First-principles data

AlReMo$_2$Si$_5$ in Fmm2 by LDA -> TD-DFT optical penetration depth δ$_p$ at λ = 30.4 nm 22.8 nm, TD-DFT optical penetration depth δ$_p$ at λ = 58.4 nm 15.6 nm, TDDFT reflectance at 30.4 nm 0.45 %, TDDFT reflectance at 58.4 nm 37.2 %
LiMgSCl in P4/mmm by LDA -> TD-DFT optical penetration depth δ$_p$ at λ = 30.4 nm 493.6 nm, TD-DFT optical penetration depth δ$_p$ at λ = 58.4 nm 15.7 nm, TDDFT reflectance at 30.4 nm 0.18 %, TDDFT reflectance at 58.4 nm 7.6 %, optical penetration depth at 30.4 nm divided by that at 58.4 nm 31.4
delafossite silver aluminate in R-3m by LDA -> TD-DFT optical penetration depth δ$_p$ at λ = 30.4 nm 13.4 nm, TD-DFT optical penetration depth δ$_p$ at λ = 58.4 nm 6.8 nm, TDDFT reflectance at 30.4 nm 1.36 %, TDDFT reflectance at 58.4 nm 14.3 %
IrCr$_6$Si in Pm-3 by LDA -> TD-DFT optical penetration depth δ$_p$ at λ = 30.4 nm 32.1 nm, TD-DFT optical penetration depth δ$_p$ at λ = 58.4 nm 7.8 nm, TDDFT reflectance at 30.4 nm 0.27 %, TDDFT reflectance at 58.4 nm 22.4 %
uranium borocarbide (UBC) in Cmcm by LDA -> TD-DFT optical penetration depth δ$_p$ at λ = 30.4 nm 17.4 nm, TD-DFT optical penetration depth δ$_p$ at λ = 58.4 nm 8.8 nm, TDDFT reflectance at 30.4 nm 2.77 %, TDDFT reflectance at 58.4 nm 13.6 %
Ir$_2$H in P-31m by LDA -> TD-DFT optical penetration depth δ$_p$ at λ = 30.4 nm 14.0 nm, TD-DFT optical penetration depth δ$_p$ at λ = 58.4 nm 4.1 nm, TDDFT reflectance at 30.4 nm 2.22 %, TDDFT reflectance at 58.4 nm 30.0 %
CsAlO2 in Fd-3m by LDA -> TD-DFT optical penetration depth δ$_p$ at λ = 30.4 nm 31.5 nm, TD-DFT optical penetration depth δ$_p$ at λ = 58.4 nm 9.4 nm, TDDFT reflectance at 30.4 nm 0.60 %, TDDFT reflectance at 58.4 nm 11.0 %
RbBCl$_4$ in I4$_1$/a by LDA -> TD-DFT optical penetration depth δ$_p$ at λ = 30.4 nm 105.2 nm, TD-DFT optical penetration depth δ$_p$ at λ = 58.4 nm 9.9 nm, TDDFT reflectance at 30.4 nm 0.43 %, TDDFT reflectance at 58.4 nm 9.5 %, optical penetration depth at 30.4 nm divided by that at 58.4 nm 10.6
antifluorite Li2S in Fm-3m by LDA -> TD-DFT optical penetration depth δ$_p$ at λ = 30.4 nm 664.4 nm, TD-DFT optical penetration depth δ$_p$ at λ = 58.4 nm 29.5 nm, TDDFT reflectance at 30.4 nm 0.08 %, TDDFT reflectance at 58.4 nm 5.1 %, optical penetration depth at 30.4 nm divided by that at 58.4 nm 22.5
AlBS$_4$ in C2/m by LDA -> TD-DFT optical penetration depth δ$_p$ at λ = 30.4 nm 215.0 nm, TD-DFT optical penetration depth δ$_p$ at λ = 58.4 nm 12.8 nm, TDDFT reflectance at 30.4 nm 0.40 %, TDDFT reflectance at 58.4 nm 20.5 %, optical penetration depth at 30.4 nm divided by that at 58.4 nm 16.8
MgLiCl$_3$ in Imm2 by LDA -> TD-DFT optical penetration depth δ$_p$ at λ = 30.4 nm 364.7 nm, TD-DFT optical penetration depth δ$_p$ at λ = 58.4 nm 12.2 nm, TDDFT reflectance at 30.4 nm 0.25 %, TDDFT reflectance at 58.4 nm 7.7 %, optical penetration depth at 30.4 nm divided by that at 58.4 nm 30.0
PtB in P63/mmc by LDA -> TD-DFT optical penetration depth δ$_p$ at λ = 30.4 nm 11.0 nm, TD-DFT optical penetration depth δ$_p$ at λ = 58.4 nm 5.8 nm, TDDFT reflectance at 30.4 nm 3.27 %, TDDFT reflectance at 58.4 nm 24.2 %
MgSiAsP in I2$_1$2$_1$2$_1$ by LDA -> TD-DFT optical penetration depth δ$_p$ at λ = 30.4 nm 182.7 nm, TD-DFT optical penetration depth δ$_p$ at λ = 58.4 nm 47.4 nm, TDDFT reflectance at 30.4 nm 0.08 %, TDDFT reflectance at 58.4 nm 3.8 %, optical penetration depth at 30.4 nm divided by that at 58.4 nm 3.9
GaIr$_5$Mg$_2$B$_2$ in P4/mbm by r2SCAN -> TD-DFT optical penetration depth δ$_p$ at λ = 30.4 nm 15.4 nm, TD-DFT optical penetration depth δ$_p$ at λ = 58.4 nm 6.8 nm, TDDFT reflectance at 30.4 nm 1.44 %, TDDFT reflectance at 58.4 nm 21.6 %
Cl₆PRb in R3̄m by LDA -> TD-DFT optical penetration depth δ$_p$ at λ = 30.4 nm 135.0 nm, TD-DFT optical penetration depth δ$_p$ at λ = 58.4 nm 9.2 nm, TDDFT reflectance at 30.4 nm 0.46 %, TDDFT reflectance at 58.4 nm 11.4 %, optical penetration depth at 30.4 nm divided by that at 58.4 nm 14.7
HfW2N in I4/mmm by LDA -> TD-DFT optical penetration depth δ$_p$ at λ = 30.4 nm 7.7 nm, TD-DFT optical penetration depth δ$_p$ at λ = 58.4 nm 6.1 nm, TDDFT reflectance at 30.4 nm 2.37 %, TDDFT reflectance at 58.4 nm 32.7 %